Calculated properties

harmonic transition-state theory on r2SCAN+rVV10//rev-vdW-DF2 run on reaction of adsorbed MoO(NH2)Cl4 to form adsorbed MoO(HCl)(NH)Cl3 at the molybdenum/nitrogen-terminated (001) face of beta-phase Mo2N (remark: the same calculation in rev-vdW-DF2 missed its lab check on barriers; may include the slab's own magnetism) finished: decadic logarithm of the forward rate coefficient in s⁻¹ at 200 °C = -6.6, decadic logarithm of the forward rate coefficient in s⁻¹ at 300 °C = -3.1, decadic logarithm of the forward rate coefficient in s⁻¹ at 400 °C = -0.5, decadic logarithm of the backward rate coefficient in s⁻¹ at 300 °C = 5.6
harmonic transition-state theory on r2SCAN+rVV10//rev-vdW-DF2 run on loss of one H atom from adsorbed BHCl to the Mo(110) surface, leaving BCl* and H* (remark: the same calculation in rev-vdW-DF2 missed its lab check on barriers) finished: decadic logarithm of the forward rate coefficient in s⁻¹ at 200 °C = 11.2, decadic logarithm of the forward rate coefficient in s⁻¹ at 300 °C = 11.5, decadic logarithm of the forward rate coefficient in s⁻¹ at 400 °C = 11.8, log10(k_rev/s⁻¹) at 300 °C, per site at unit coverages = 9.8
harmonic transition-state theory on rev-vdW-DF2 run on AlH(CH3O)(a) → AlH(a) + CH3O(a) at the Al-terminated Al3Ta(110) surface (remark: this method missed its lab check on barriers; the saddle has no imaginary mode on a rigid slab) finished: decadic logarithm of the forward rate coefficient in s⁻¹ at 200 °C = 6.4, decadic logarithm of the forward rate coefficient in s⁻¹ at 300 °C = 7.5, decadic logarithm of the forward rate coefficient in s⁻¹ at 400 °C = 8.3, log10(k_rev/s⁻¹) at 300 °C, per site at unit coverages = 12.8
harmonic transition-state theory on optB88-vdW//rev-vdW-DF2 run on reaction Si2* → 2 Si* on Ni/Si-terminated NiSi(111) (remark: the same calculation in rev-vdW-DF2 missed its lab check on barriers; an adsorbate's atoms are at most weakly bonded to each other; the barrier may be far too high, as the path may not begin at the reactant's lowest pose) finished: decadic logarithm of the forward rate coefficient in s⁻¹ at 200 °C = 5.6, decadic logarithm of the forward rate coefficient in s⁻¹ at 300 °C = 6.8, decadic logarithm of the forward rate coefficient in s⁻¹ at 400 °C = 7.6
harmonic transition-state theory on RPBE//rev-vdW-DF2 run on elementary step COH* → OH* + C* on Al3Sc(111) with mixed Al/Sc termination (remark: no saddle, as the path falls straight to the products) finished: decadic logarithm of the forward rate coefficient in s⁻¹ at 200 °C = 6.7, decadic logarithm of the forward rate coefficient in s⁻¹ at 300 °C = 7.8, decadic logarithm of the forward rate coefficient in s⁻¹ at 400 °C = 8.6
harmonic transition-state theory on optB88-vdW//rev-vdW-DF2 run on loss of one O atom from adsorbed HCHO to the Ni(111) surface, leaving CH2* and O* (remark: the same calculation in rev-vdW-DF2 missed its lab check on barriers) finished: decadic logarithm of the forward rate coefficient in s⁻¹ at 200 °C = 4.2, decadic logarithm of the forward rate coefficient in s⁻¹ at 300 °C = 5.7, decadic logarithm of the forward rate coefficient in s⁻¹ at 400 °C = 6.8, log10(k_rev/s⁻¹) at 300 °C, per site at unit coverages = 1.1, log10 of the reaction probability per gas-surface collision at 300 °C = -3.0
harmonic transition-state theory on optB88-vdW//rev-vdW-DF2 run on the reaction Al(N(CH3)2)2F* → Al(N(CH3)2)F* + N(CH3)2* on Al-terminated Al3Ti(110) (remark: the same calculation in rev-vdW-DF2 missed its lab check on barriers) finished: decadic logarithm of the forward rate coefficient in s⁻¹ at 200 °C = 3.9, decadic logarithm of the forward rate coefficient in s⁻¹ at 300 °C = 5.6, decadic logarithm of the forward rate coefficient in s⁻¹ at 400 °C = 6.7, log10(k_rev/s⁻¹) at 300 °C, per site at unit coverages = 6.1, log10 of the reaction probability per gas-surface collision at 300 °C = 0.0
harmonic transition-state theory on RPBE//rev-vdW-DF2 run on reaction Ru(EtCp)2* → Ru(cyclo[C(CHCH3)CHCHCHCH])(EtCp)* + H* on Ru(0001) precovered with 5.0 O per nm², periodic surface cell of 1.59 square nanometres (remark: the barrier may be too high, as the path starts above the reactants' lowest state; may be too fast, as any rise to the separated fragments isn't counted; the reactant is unbound in this method, so this means little) finished: decadic logarithm of the forward rate coefficient in s⁻¹ at 200 °C = 4.3, decadic logarithm of the forward rate coefficient in s⁻¹ at 300 °C = 5.8, decadic logarithm of the forward rate coefficient in s⁻¹ at 400 °C = 6.9
harmonic transition-state theory on RPBE//rev-vdW-DF2 run on transfer of one fluorine atom from adsorbed Al(N(CH3)2)F2 to the Al/Ni-terminated NiAl(110) surface leaving adsorbed Al(N(CH3)2)F finished: decadic logarithm of the forward rate coefficient in s⁻¹ at 200 °C = 6.7, decadic logarithm of the forward rate coefficient in s⁻¹ at 300 °C = 7.9, decadic logarithm of the forward rate coefficient in s⁻¹ at 400 °C = 8.7, log10(k_rev/s⁻¹) at 300 °C, per site at unit coverages = 12.1, log10 of the reaction probability per gas-surface collision at 300 °C = -1.1
harmonic transition-state theory on RPBE//rev-vdW-DF2 run on loss of one H atom from adsorbed CH3C(N)NCH2O to the Cu(111) surface, leaving CH3C(N)NCHO* and H* finished: decadic logarithm of the forward rate coefficient in s⁻¹ at 200 °C = 6.3, decadic logarithm of the forward rate coefficient in s⁻¹ at 300 °C = 7.5, decadic logarithm of the forward rate coefficient in s⁻¹ at 400 °C = 8.3, log10(k_rev/s⁻¹) at 300 °C, per site at unit coverages = 1.2
harmonic transition-state theory on r2SCAN+rVV10//rev-vdW-DF2 run on surface reaction Ta(NH2)Br2* → TaBr2* + NH2* on the N termination of ε-phase TaN(10-11) (remark: the same calculation in rev-vdW-DF2 missed its lab check on barriers) finished: decadic logarithm of the forward rate coefficient in s⁻¹ at 200 °C = 4.2, decadic logarithm of the forward rate coefficient in s⁻¹ at 300 °C = 5.7, decadic logarithm of the forward rate coefficient in s⁻¹ at 400 °C = 6.7, log10(k_rev/s⁻¹) at 300 °C, per site at unit coverages = 3.6
harmonic transition-state theory on RPBE//rev-vdW-DF2 run on splitting of adsorbed CO2 into adsorbed CO and one O adatom on the Si-terminated (112) face of tetragonal MoSi2 precovered with oxygen at an areal density of 7.3 atoms/nm², periodic surface cell of 1.24 square nanometres (remark: the surface itself rearranges; the layer rearranges into a lower form than its reference; the layer has a lower arrangement that the search missed; counts from the reactant's rearranged layer; the top may be too high, as its layer is in a higher form than the reactant's; may include a further rebuilding of the surface; only an estimate, as no saddle converged) finished: decadic logarithm of the forward rate coefficient in s⁻¹ at 200 °C = 0.6, decadic logarithm of the forward rate coefficient in s⁻¹ at 300 °C = 2.8, decadic logarithm of the forward rate coefficient in s⁻¹ at 400 °C = 4.3, log10(k_rev/s⁻¹) at 300 °C, per site at unit coverages = -4.7